compound & symmetry & case & method & remark & substitution energy [eV] \\
\hline
Rb$_{2}$VMnF$_{6}$ & Fm$\bar{3}$m, cubic & Ti$_{V}$, 1 out of 4 & r²SCAN & - & 0.1 \\
laitakarite (Bi$_{4}$Se$_{3}$) & - & Ge$_{Bi}$ (6-fold site), 1 out of 16 & HSE06+D3(BJ) & doubtful: it includes the strain energy of another functional's geometry & 0.4 \\
In2S3 & R-3c & Cu substituting for In, 1 in 12 & vdW-DF-C09 & doubtful: it includes the strain energy of another functional's geometry & 2.5 \\
Sc$_{6}$BSe$_{5}$ & C2/m, monoclinic & S$_{Se}$ (site 3 of 3), 1 out of 15 & r²SCAN & - & -0.4 \\